Computed values

| crystal | symmetry | functional | bulk modulus [GPa] | experiment |
|---|---|---|---|---|
| Co | Fm-3m, No. 225 | EAM (force field) | 197 | bulk modulus 187 GPa (fcc) |
| Mn2RhCoGe2 | P-6m2, No. 187 | PET-OMat-S (machine-learned potential) | 135 | - |
| Ba2ZrTaO6 | P4/mmm, No. 123 | PBEsol | 177 | - |
| TiGe | P63/mmc | PBE | 81 | - |